Formula; Space group; Case; Theory; Theoretical VBM–CBM gap [eV]
PbSiC3; R-3m, #166; -; r²SCAN-L; 0.0
Mg2Zn2SSe3; P3m1, #156; +1% uniaxial strain along [11-20]; HSE06 hybrid DFT; 2.7
Mg6NiPtPd4; I4/mmm, #139; -; DFT (PBEsol); 0.0
Cd5S2Se3; Imm2, #44; -; SOGGA; 0.7